Relaxed structures from a DFT study of a C vacancy near the interface of SiO2 on the polar faces of 4H-SiC (model 3)

They can include metastable forms and reference structures, such as a clean host or a free molecule. Learned potentials proposed many of the starting structures, and made any amorphous part.

A periodic cell (C90H8O62Si119, net moment 2 μB), relaxed in r2SCAN:
279
Lattice="11.0972 0 0 -0.4268 11.089 0 -0.2774 0.1456 26.3739" pbc="T T T"
C 4.138 4.483 0.603
C 3.291 7.47 0.593
C 0.052 0.04 0.737
C 8.046 0.775 0.662
C 5.043 1.51 0.691
C 1.974 2.17 0.741
C 10.147 3 0.717
C 7.149 3.751 0.668
C 1.177 5.21 0.748
C 5.523 9.627 0.678
C 9.316 5.955 0.783
C 6.328 6.695 0.756
C 0.35 8.161 0.784
C 8.526 8.971 0.81
C 2.428 10.396 0.831
Si 3.73 2.737 1.228
Si 9.787 1.251 1.264
Si 6.752 2.013 1.3
Si 0.744 3.485 1.327
Si 8.866 4.23 1.308
Si 5.866 4.967 1.3
Si 2.889 5.726 1.275
Si 8.047 7.192 1.333
Si 5.028 7.921 1.307
Si 4.202 10.868 1.276
Si -0.086 6.445 1.362
Si 2.044 8.644 1.372
Si 10.245 9.434 1.397
Si 7.19 10.17 1.362
Si 1.638 0.531 1.61
C 9.744 1.263 3.189
C 6.742 2.004 3.188
C 3.736 2.745 3.157
C 0.765 3.484 3.22
C 8.874 4.223 3.203
C 5.882 4.96 3.191
C 2.914 5.715 3.195
C -0.076 6.447 3.246
C 8.035 7.205 3.219
C 5.027 7.914 3.213
C 7.181 10.147 3.233
C 4.182 10.868 3.192
C 2.056 8.65 3.259
C 10.193 9.414 3.275
C 1.628 0.529 3.4
Si 6.314 0.28 3.837
Si 8.454 2.496 3.825
Si 5.451 3.236 3.809
Si 2.474 3.984 3.828
Si 10.585 4.724 3.849
Si 7.599 5.463 3.824
Si 6.742 8.418 3.847
Si 3.357 1.031 3.878
Si 0.325 1.78 3.898
Si 4.621 6.18 3.863
Si 1.633 6.928 3.874
Si 9.745 7.684 3.872
Si 3.759 9.149 3.862
Si 0.783 9.872 3.94
Si 8.894 10.64 3.865
C 6.311 0.27 5.728
C 8.445 2.504 5.724
C 5.452 3.218 5.705
C 2.477 3.984 5.733
C 10.598 4.73 5.741
C 7.624 5.471 5.715
C 6.739 8.414 5.742
C 3.339 1.027 5.766
C 0.331 1.777 5.779
C 4.648 6.159 5.806
C 1.641 6.933 5.767
C 9.742 7.688 5.763
C 3.758 9.146 5.758
C 0.776 9.888 5.813
C 8.88 10.638 5.758
Si 6.729 1.994 6.332
Si 8.893 4.238 6.339
Si 1.618 0.542 6.402
Si 9.72 1.278 6.375
Si 3.748 2.756 6.366
Si 0.77 3.504 6.382
Si 5.977 4.89 6.408
Si 2.915 5.696 6.393
Si -0.075 6.455 6.385
Si 8.03 7.197 6.364
Si 5.039 7.912 6.387
Si 2.056 8.655 6.412
Si 10.157 9.41 6.409
Si 7.167 10.137 6.367
Si 4.181 10.875 6.378
C 9.706 1.289 8.25
C 6.694 2.025 8.207
C 3.701 2.747 8.246
C 8.855 4.273 8.213
C 8.041 7.238 8.246
C 1.594 0.548 8.295
C 0.747 3.516 8.272
C 2.889 5.717 8.278
C -0.084 6.479 8.275
C 5.011 7.935 8.268
C 2.04 8.669 8.301
C 10.151 9.431 8.3
C 7.154 10.152 8.255
C 4.156 10.886 8.26
Si 7.059 3.833 8.684
Si 10.981 0.065 8.927
Si 7.995 0.804 8.853
Si 4.984 1.533 8.862
Si 2.015 2.275 8.92
Si 10.119 3.015 8.866
Si 4.106 4.444 8.942
Si 1.174 5.238 8.92
Si 9.299 5.997 8.871
Si 6.345 6.76 8.896
Si 3.311 7.433 8.933
Si 0.329 8.202 8.945
Si 8.45 8.939 8.92
Si 5.444 9.665 8.889
Si 2.45 10.401 8.917
C 7.098 3.81 10.605
C 7.979 0.796 10.722
C 4.964 1.548 10.744
C 10.116 3.012 10.743
C 10.963 0.081 10.84
C 2.017 2.297 10.828
C 4.1 4.495 10.82
C 1.152 5.255 10.818
C 9.3 6.009 10.755
C 6.303 6.748 10.769
C 3.284 7.441 10.842
C 8.441 8.928 10.833
C 5.425 9.669 10.772
C 2.437 10.416 10.812
C 0.321 8.224 10.867
Si 6.689 2.059 11.239
Si 8.837 4.275 11.268
Si 5.837 5.014 11.295
Si 1.585 0.569 11.443
Si 9.642 1.312 11.419
Si 0.71 3.529 11.412
Si 8.011 7.184 11.444
Si 5.004 7.944 11.403
Si 7.136 10.161 11.385
Si 4.151 10.908 11.391
Si 3.729 2.783 11.482
Si 2.84 5.716 11.496
Si -0.108 6.495 11.466
Si 2.033 8.71 11.498
Si 10.133 9.455 11.518
C 6.692 2.035 13.056
C 8.871 4.279 13.099
C 5.832 5.012 13.116
C 1.585 0.606 13.327
C 9.589 1.323 13.345
C 0.682 3.536 13.293
C 5.007 7.906 13.276
C 7.12 10.137 13.259
C 4.171 10.907 13.276
C -0.085 6.508 13.388
C 8.01 7.135 13.371
C 2.061 8.743 13.434
C 3.768 2.797 13.459
C 2.841 5.698 13.454
C 10.134 9.482 13.483
Si 6.306 0.369 13.755
Si 0.215 1.813 13.842
Si 8.258 2.68 13.836
Si 6.72 8.379 13.849
Si 3.339 1.042 13.928
Si 5.626 3.325 13.88
Si 10.48 4.778 13.875
Si 7.512 5.288 13.873
Si 4.614 6.162 13.871
Si 2.362 3.933 14.05
Si 1.628 7.018 14.047
Si 9.696 7.706 14.025
Si 3.834 9.186 13.97
Si 8.757 10.686 13.998
Si 0.785 10.012 14.074
C 7.146 3.747 15.095
O 6.436 0.607 15.371
O 0.067 1.873 15.456
O 10.168 4.836 15.508
O 4.852 5.959 15.481
H 9.687 7.675 15.508
O 6.684 8.284 15.476
O 3.401 0.855 15.551
O 4.2 9.171 15.604
O 8.435 10.704 15.633
O 2.02 3.65 15.682
O 1.754 7.227 15.684
O 0.989 10.258 15.722
H 7.156 3.735 16.18
Si 7.085 11.139 16.444
Si 0.985 2.656 16.526
Si 5.524 8.774 16.498
Si 2.376 0.179 16.604
Si 10.484 4.893 17.093
Si 4.699 6.066 17.078
Si 1.847 6.763 17.232
O 1.679 1.459 17.346
O 6.265 9.993 17.272
O 7.89 1.232 17.459
O -0.033 3.438 17.51
O 0.569 5.877 17.486
O 3.163 5.878 17.484
O 5.188 7.559 17.512
O 5.506 4.886 17.811
O 2.703 10.537 17.818
O 9.302 5.506 18.023
O 1.818 7.848 18.432
Si 7.597 1.681 18.962
O 7.036 3.195 19.023
Si 5.719 4.113 19.213
Si 9.618 6.266 19.45
O 10.503 7.644 19.441
Si 2.577 10.531 19.433
O 4.463 3.175 19.624
O 6.527 0.689 19.688
Si 0.905 8.215 19.733
O 8.995 1.608 19.778
O 3.834 9.616 19.916
O 1.156 9.826 19.852
O 8.172 6.67 20.026
O 3.067 0.937 20.07
O 10.418 5.158 20.345
O 5.968 5.22 20.363
O 5.879 7.874 20.514
Si 3.849 2.182 20.762
Si 6.765 6.555 20.802
Si 4.776 8.937 21.042
O 1.355 7.617 21.183
Si 6.282 0.605 21.302
Si 9.06 1.679 21.386
O 5.034 1.554 21.676
O 2.923 3.05 21.756
O 9.429 3.173 21.834
Si 10.36 4.487 21.814
O 5.579 10.164 21.754
O 10.133 0.642 21.993
O 7.612 1.227 21.984
O 2.806 5.697 22.096
O 3.812 8.134 22.051
Si 2.472 7.272 22.306
O 0.699 4.149 22.445
O 7.1 6.395 22.383
Si 2.302 4.254 22.628
O 9.638 5.56 22.76
O 8.754 9.621 23.25
Si 8.257 5.992 23.429
Si 9.514 11.044 23.436
O 2.025 7.586 23.871
O -0.113 11.009 24.104
O 2.712 4.185 24.211
O 8.681 7.266 24.312
Si 8.073 8.73 24.419
O 9.042 0.818 24.456
O 7.775 4.9 24.489
O 6.467 8.605 24.521
O 5.287 4.114 24.605
O 7.154 2.416 24.657
O 3.974 9.098 24.689
O 5.971 11.089 24.666
O 4.094 6.394 24.758
Si 3.928 4.812 25.108
Si 3.183 7.718 25.056
Si 7.606 0.978 25.184
Si 6.768 3.863 25.19
Si 5.4 9.659 25.194
Si 0.837 0.377 25.554
O 1.38 1.951 25.694
O 8.56 9.43 25.785
O 1.758 10.529 25.78
H 4.77 1.637 25.966
H 9.905 3.168 25.992
H 0.859 5.355 26.022
H 6.063 6.843 26.035
H 9.077 6.119 26.068
H 0.075 8.318 26.06

A periodic cell (C90H8O62Si119, charge -4), relaxed in r2SCAN:
279
Lattice="11.0972 0 0 -0.4268 11.089 0 -0.2774 0.1456 26.3739" pbc="T T T"
C 4.122 4.5 0.604
C 3.269 7.487 0.585
C 0.032 0.054 0.742
C 8.027 0.789 0.667
C 5.026 1.531 0.697
C 1.957 2.189 0.745
C 10.126 3.015 0.725
C 7.13 3.769 0.676
C 1.148 5.224 0.736
C 5.506 9.648 0.668
C 9.292 5.968 0.788
C 6.309 6.709 0.752
C 0.329 8.175 0.788
C 8.508 8.985 0.819
C 2.412 10.411 0.832
Si 9.767 1.27 1.292
Si 6.733 2.034 1.334
Si 3.712 2.758 1.257
Si 0.724 3.501 1.348
Si 8.845 4.243 1.343
Si 5.848 4.987 1.338
Si 2.858 5.735 1.285
Si 5.017 7.94 1.319
Si 4.185 10.891 1.294
Si -0.11 6.456 1.381
Si 8.022 7.203 1.361
Si 2.024 8.661 1.386
Si 10.226 9.445 1.421
Si 7.171 10.184 1.383
Si 1.625 0.55 1.624
C 9.729 1.275 3.198
C 6.73 2.027 3.196
C 3.718 2.767 3.158
C 0.742 3.5 3.226
C 8.848 4.235 3.213
C 5.854 4.982 3.2
C 2.882 5.728 3.169
C -0.101 6.46 3.247
C 8.01 7.217 3.225
C 5.011 7.943 3.189
C 7.161 10.166 3.238
C 4.167 10.891 3.191
C 2.038 8.666 3.255
C 10.174 9.426 3.28
C 1.614 0.545 3.403
Si 2.46 4.005 3.842
Si 6.298 0.308 3.866
Si 3.349 1.059 3.901
Si 0.31 1.796 3.917
Si 8.433 2.515 3.854
Si 5.438 3.263 3.874
Si 10.555 4.737 3.878
Si 7.565 5.471 3.894
Si 4.583 6.215 3.883
Si 1.613 6.94 3.887
Si 9.716 7.69 3.896
Si 6.719 8.427 3.864
Si 3.746 9.165 3.876
Si 8.875 10.653 3.885
Si 0.766 9.887 3.954
C 6.304 0.285 5.74
C 8.435 2.513 5.738
C 5.44 3.228 5.718
C 2.469 4.004 5.731
C 7.603 5.479 5.736
C 4.563 6.241 5.721
C 6.718 8.42 5.743
C 3.32 1.048 5.77
C 0.32 1.789 5.784
C 10.581 4.735 5.754
C 1.6 6.954 5.761
C 9.717 7.702 5.768
C 3.736 9.185 5.752
C 0.757 9.905 5.814
C 8.866 10.648 5.764
Si 1.614 0.557 6.412
Si 9.705 1.292 6.391
Si 6.705 2.036 6.37
Si 3.77 2.788 6.387
Si 0.771 3.522 6.393
Si 8.85 4.26 6.378
Si 2.913 5.731 6.39
Si -0.1 6.466 6.395
Si 7.996 7.172 6.389
Si 5.003 7.911 6.387
Si 2.042 8.668 6.411
Si 10.14 9.412 6.418
Si 7.148 10.135 6.38
Si 4.169 10.899 6.39
Si 5.876 4.987 6.787
C 6.728 1.984 8.237
C 8.906 4.239 8.245
C 1.599 0.554 8.299
C 9.718 1.278 8.26
C 3.726 2.758 8.252
C 0.774 3.507 8.275
C 2.86 5.737 8.266
C -0.095 6.475 8.28
C 8.03 7.213 8.254
C 4.992 7.957 8.261
C 2.028 8.681 8.296
C 10.145 9.426 8.303
C 7.162 10.128 8.26
C 4.161 10.897 8.267
Si 7.027 3.876 8.705
Si 4.346 4.552 8.749
Si 6.252 6.523 8.731
Si 10.989 0.058 8.918
Si 7.997 0.784 8.852
Si 5.009 1.555 8.853
Si 2.066 2.294 8.906
Si 10.144 3.014 8.865
Si 1.197 5.241 8.898
Si 9.282 5.973 8.861
Si 3.315 7.429 8.9
Si 0.326 8.193 8.928
Si 8.434 8.891 8.905
Si 5.441 9.642 8.871
Si 2.46 10.405 8.902
C 8.003 0.769 10.732
C 7.157 3.759 10.677
C 6.315 6.723 10.734
C -0.114 0.064 10.841
C 4.992 1.541 10.753
C 2.039 2.284 10.824
C 10.149 2.991 10.754
C 4.131 4.489 10.782
C 1.166 5.241 10.81
C 9.309 5.984 10.761
C 3.298 7.432 10.827
C 8.456 8.909 10.828
C 5.442 9.657 10.767
C 2.454 10.405 10.81
C 0.334 8.209 10.861
Si 6.727 2.047 11.248
Si 5.864 4.99 11.245
Si 8.855 4.24 11.275
Si 1.607 0.562 11.423
Si 9.662 1.297 11.406
Si 3.757 2.807 11.431
Si 0.739 3.515 11.394
Si 2.879 5.682 11.438
Si -0.099 6.473 11.438
Si 7.993 7.158 11.398
Si 5.041 7.91 11.356
Si 7.153 10.139 11.367
Si 4.175 10.901 11.37
Si 2.054 8.689 11.47
Si 10.143 9.434 11.491
C 6.717 2.007 13.083
C 8.902 4.258 13.125
C 5.857 4.991 13.113
C 1.607 0.59 13.325
C 0.711 3.52 13.295
C 5.021 7.887 13.262
C 7.138 10.116 13.259
C 4.188 10.886 13.273
C 9.614 1.303 13.351
C 2.862 5.686 13.445
C -0.066 6.491 13.378
C 8.027 7.113 13.36
C 2.076 8.724 13.432
C 3.794 2.784 13.456
C 10.152 9.462 13.478
Si 6.322 0.346 13.747
Si 0.238 1.798 13.827
Si 4.635 6.141 13.834
Si 6.738 8.351 13.814
Si 3.366 1.034 13.902
Si 8.279 2.663 13.85
Si 5.646 3.307 13.877
Si 10.509 4.763 13.859
Si 7.534 5.273 13.869
Si 3.852 9.161 13.945
Si 2.397 3.923 14.02
Si 1.646 6.993 14.015
Si 9.709 7.682 14.001
Si 0.801 9.992 14.05
Si 8.777 10.665 13.978
C 7.169 3.726 15.109
O 6.428 0.54 15.385
O 3.421 0.847 15.543
O 0.101 1.856 15.455
O 10.257 4.838 15.522
O 4.844 5.958 15.473
H 9.714 7.657 15.492
O 6.705 8.273 15.46
O 4.21 9.145 15.607
O 8.461 10.685 15.636
O 2.054 3.647 15.688
O 1.735 7.183 15.684
O 1.005 10.238 15.722
H 7.168 3.728 16.194
Si 7.101 11.095 16.426
Si 1.023 2.646 16.504
Si 5.546 8.753 16.471
Si 2.392 0.169 16.572
Si 10.538 4.873 17.094
Si 4.713 6.064 17.052
Si 1.86 6.751 17.222
O 1.706 1.444 17.345
O 6.298 9.951 17.285
O 7.893 1.19 17.465
O 0.013 3.417 17.523
O 3.186 5.892 17.517
O 5.225 7.542 17.511
O 0.604 5.856 17.574
O 5.507 4.873 17.801
O 2.72 10.536 17.809
O 9.336 5.476 18.027
O 1.827 7.861 18.416
Si 7.592 1.658 18.949
O 7.034 3.175 19.023
Si 5.723 4.107 19.193
Si 9.643 6.255 19.434
O 10.511 7.647 19.444
Si 2.582 10.531 19.41
O 4.469 3.174 19.631
O 6.514 0.684 19.692
Si 0.921 8.215 19.715
O 8.984 1.592 19.783
O 1.161 9.83 19.844
O 3.834 9.618 19.92
O 8.189 6.66 20.007
O 3.067 0.934 20.068
O 5.98 5.217 20.343
O 10.435 5.168 20.362
O 5.902 7.878 20.503
Si 3.843 2.181 20.759
Si 6.782 6.55 20.783
Si 4.785 8.929 21.032
O 1.371 7.626 21.17
Si 6.272 0.603 21.304
Si 9.048 1.68 21.39
O 5.018 1.545 21.68
O 2.912 3.05 21.746
O 5.582 10.159 21.747
O 9.42 3.18 21.819
Si 10.358 4.49 21.826
O 10.116 0.647 22.003
O 7.594 1.243 21.98
O 3.831 8.106 22.029
O 2.784 5.693 22.084
Si 2.476 7.273 22.308
O 7.109 6.383 22.36
O 0.694 4.133 22.453
Si 2.3 4.25 22.641
O 9.636 5.559 22.771
O 8.735 9.636 23.25
Si 8.247 5.992 23.438
Si 9.492 11.058 23.461
O 2.018 7.609 23.852
O -0.134 11.028 24.114
O 2.719 4.182 24.206
O 8.662 7.284 24.286
O 9.006 0.847 24.443
Si 8.049 8.746 24.427
O 7.762 4.894 24.476
O 6.443 8.622 24.499
O 5.28 4.146 24.593
O 5.96 11.1 24.649
O 7.123 2.43 24.656
O 4.058 6.404 24.734
O 3.965 9.105 24.667
Si 3.923 4.826 25.135
Si 3.167 7.736 25.075
Si 7.578 0.997 25.209
Si 6.748 3.875 25.219
Si 5.382 9.676 25.207
Si 0.816 0.393 25.58
O 1.355 1.967 25.685
O 8.535 9.444 25.781
O 1.742 10.548 25.772
H 4.755 1.662 25.973
H 9.884 3.182 26.001
H 0.81 5.365 26.011
H 6.05 6.844 26.032
H 9.054 6.12 26.075
H 0.05 8.334 26.065

A periodic cell (C90H8O62Si119, charge -4), relaxed in r2SCAN:
279
Lattice="11.0972 0 0 -0.4268 11.089 0 -0.2774 0.1456 26.3739" pbc="T T T"
C 8.044 0.771 0.649
C 4.135 4.483 0.594
C 3.287 7.468 0.583
C 0.045 0.036 0.731
C 5.033 1.505 0.679
C 1.967 2.171 0.728
C 10.144 2.994 0.706
C 7.145 3.745 0.661
C 1.173 5.206 0.735
C 6.324 6.695 0.745
C 5.522 9.62 0.667
C 9.315 5.953 0.774
C 0.347 8.159 0.784
C 8.522 8.975 0.809
C 2.426 10.392 0.823
Si 3.721 2.733 1.222
Si 9.781 1.251 1.272
Si 6.746 1.998 1.308
Si 0.738 3.484 1.335
Si 8.868 4.225 1.315
Si 5.864 4.97 1.308
Si 2.881 5.725 1.277
Si 8.044 7.19 1.332
Si 5.024 7.922 1.312
Si 4.204 10.862 1.288
Si -0.085 6.439 1.372
Si 2.047 8.64 1.384
Si 10.244 9.432 1.411
Si 7.18 10.175 1.373
Si 1.636 0.531 1.611
C 3.731 2.739 3.132
C 9.743 1.261 3.188
C 6.747 1.998 3.175
C 0.766 3.481 3.217
C 8.878 4.217 3.189
C 5.884 4.955 3.175
C 2.914 5.709 3.182
C -0.073 6.445 3.244
C 8.042 7.208 3.201
C 5.037 7.911 3.205
C 7.184 10.144 3.233
C 4.182 10.863 3.188
C 2.063 8.643 3.259
C 10.197 9.413 3.273
C 1.628 0.526 3.393
Si 6.315 0.282 3.838
Si 8.449 2.501 3.835
Si 5.451 3.224 3.799
Si 2.482 3.978 3.83
Si 7.608 5.463 3.816
Si 3.365 1.027 3.882
Si 0.328 1.777 3.904
Si 10.584 4.719 3.854
Si 4.628 6.175 3.863
Si 1.639 6.922 3.878
Si 9.749 7.682 3.88
Si 6.753 8.412 3.857
Si 3.769 9.144 3.866
Si 0.794 9.867 3.943
Si 8.897 10.636 3.873
C 6.325 0.271 5.723
C 8.45 2.51 5.726
C 5.451 3.198 5.655
C 2.489 3.977 5.728
C 10.606 4.727 5.737
C 7.648 5.482 5.67
C 6.759 8.413 5.743
C 3.35 1.017 5.761
C 0.34 1.774 5.779
C 4.662 6.154 5.771
C 1.663 6.92 5.769
C 9.76 7.687 5.762
C 3.783 9.133 5.76
C 0.795 9.881 5.809
C 8.895 10.642 5.759
Si 1.631 0.538 6.405
Si 9.72 1.29 6.385
Si 6.723 2.012 6.36
Si 3.765 2.75 6.375
Si 0.777 3.505 6.389
Si 8.882 4.253 6.369
Si 6 4.864 6.401
Si 2.953 5.681 6.405
Si -0.057 6.449 6.392
Si 8.043 7.189 6.377
Si 5.066 7.882 6.401
Si 2.079 8.644 6.416
Si 10.171 9.409 6.412
Si 7.175 10.141 6.375
Si 4.199 10.867 6.384
C 6.66 2.069 8.209
C 8.823 4.314 8.215
C 1.595 0.538 8.292
C 9.697 1.307 8.254
C 3.679 2.715 8.251
C 0.738 3.516 8.275
C 2.953 5.678 8.291
C -0.051 6.479 8.279
C 8.08 7.269 8.253
C 5.064 7.871 8.284
C 2.067 8.651 8.303
C 10.17 9.44 8.295
C 7.16 10.171 8.258
C 4.166 10.859 8.262
Si 6.714 4.188 8.653
Si 7.957 0.864 8.843
Si 10.978 0.078 8.918
Si 4.996 1.531 8.852
Si 2.011 2.272 8.911
Si 10.068 3.06 8.858
Si 1.216 5.23 8.915
Si 9.31 5.993 8.863
Si 6.426 6.623 8.937
Si 3.352 7.4 8.934
Si 0.348 8.2 8.937
Si 8.462 8.955 8.909
Si 5.462 9.63 8.885
Si 2.462 10.39 8.91
Si 4.254 4.385 8.962
C 7.085 3.838 10.647
C 7.97 0.818 10.721
C 10.105 3.032 10.746
C 10.965 0.089 10.828
C 4.964 1.555 10.751
C 2.01 2.297 10.82
C 1.158 5.258 10.818
C 9.3 6.019 10.762
C 6.315 6.768 10.828
C 8.449 8.948 10.82
C 5.43 9.673 10.773
C 2.441 10.416 10.812
C 4.1 4.495 10.87
C 3.297 7.439 10.852
C 0.329 8.229 10.864
Si 6.691 2.106 11.243
Si 8.801 4.285 11.281
Si 1.585 0.574 11.427
Si 9.639 1.327 11.401
Si 0.702 3.531 11.398
Si 5.849 5.018 11.359
Si 5.022 7.949 11.413
Si 7.143 10.182 11.369
Si 4.16 10.919 11.382
Si 3.724 2.79 11.485
Si 2.848 5.706 11.498
Si -0.112 6.494 11.452
Si 8.014 7.205 11.45
Si 2.043 8.705 11.489
Si 10.134 9.465 11.497
C 6.694 2.051 13.075
C 8.865 4.289 13.13
C 5.837 5.021 13.191
C 1.588 0.602 13.322
C 9.6 1.322 13.325
C 0.686 3.538 13.292
C 5.006 7.922 13.296
C 7.124 10.152 13.253
C 4.17 10.91 13.279
C -0.084 6.516 13.383
C 8.024 7.169 13.36
C 2.064 8.74 13.447
C 3.754 2.792 13.455
C 2.836 5.704 13.471
C 10.141 9.487 13.476
Si 6.308 0.385 13.739
Si 0.215 1.813 13.816
Si 6.733 8.392 13.83
Si 3.339 1.049 13.909
Si 8.258 2.688 13.883
Si 10.48 4.783 13.855
Si 4.612 6.174 13.877
Si 5.633 3.323 13.954
Si 2.366 3.931 14.034
Si 7.526 5.301 13.973
Si 1.62 7.012 14.04
Si 9.695 7.713 14.01
Si 3.838 9.195 13.972
Si 8.765 10.698 13.967
Si 0.781 10.012 14.054
C 7.163 3.711 15.151
O 6.41 0.557 15.377
O 0.084 1.856 15.445
O 3.391 0.858 15.549
O 10.266 4.861 15.518
O 4.788 6.024 15.512
H 9.706 7.681 15.5
O 6.694 8.317 15.473
O 4.193 9.178 15.629
O 8.451 10.715 15.625
O 2.025 3.653 15.696
O 1.719 7.191 15.706
O 0.978 10.25 15.724
H 7.181 3.707 16.233
Si 7.094 11.133 16.416
Si 0.988 2.651 16.505
Si 5.538 8.793 16.488
Si 2.362 0.18 16.579
Si 10.52 4.886 17.093
Si 4.702 6.11 17.092
Si 1.843 6.76 17.246
O 6.293 9.996 17.291
O 1.671 1.453 17.351
O 7.889 1.227 17.454
O -0.03 3.418 17.518
O 5.221 7.589 17.539
O 0.602 5.843 17.593
O 3.18 5.928 17.569
O 5.509 4.918 17.823
O 2.686 10.542 17.814
O 9.321 5.501 18.02
O 1.79 7.883 18.424
Si 7.591 1.681 18.942
O 7.035 3.199 19.029
Si 5.719 4.124 19.201
Si 9.627 6.261 19.437
Si 2.569 10.535 19.416
O 10.489 7.656 19.464
O 4.465 3.179 19.619
O 6.513 0.704 19.682
Si 0.898 8.226 19.734
O 8.984 1.605 19.775
O 3.83 9.624 19.908
O 1.152 9.838 19.873
O 8.174 6.655 20.018
O 3.064 0.94 20.067
O 10.422 5.161 20.349
O 5.966 5.215 20.372
O 5.889 7.877 20.512
Si 3.844 2.189 20.751
Si 6.769 6.551 20.798
Si 4.776 8.939 21.026
O 1.355 7.621 21.181
Si 6.273 0.615 21.293
Si 9.054 1.674 21.382
O 5.021 1.558 21.673
O 2.91 3.058 21.735
O 5.578 10.17 21.733
O 9.442 3.165 21.825
Si 10.36 4.489 21.815
O 10.115 0.623 21.982
O 7.598 1.245 21.972
O 3.814 8.129 22.026
O 2.8 5.7 22.077
Si 2.473 7.276 22.309
O 0.7 4.156 22.444
O 7.102 6.393 22.376
Si 2.305 4.26 22.629
O 9.629 5.559 22.753
O 8.745 9.61 23.239
Si 8.248 5.985 23.436
Si 9.499 11.035 23.441
O 2.025 7.595 23.859
O -0.128 11.01 24.099
O 2.722 4.181 24.196
O 8.672 7.265 24.299
O 9.01 0.826 24.419
Si 8.059 8.729 24.423
O 7.774 4.87 24.464
O 6.454 8.598 24.496
O 7.124 2.405 24.643
O 5.288 4.131 24.583
O 5.966 11.075 24.643
O 4.078 6.393 24.724
O 3.971 9.095 24.66
Si 3.93 4.816 25.123
Si 3.183 7.72 25.074
Si 7.588 0.973 25.193
Si 6.756 3.852 25.203
Si 5.392 9.65 25.205
Si 0.823 0.372 25.566
O 1.356 1.948 25.671
O 8.543 9.44 25.772
O 1.748 10.527 25.763
H 4.757 1.627 25.954
H 9.909 3.157 25.983
H 0.844 5.349 26.01
H 6.059 6.841 26.025
H 9.089 6.112 26.062
H 0.07 8.322 26.06
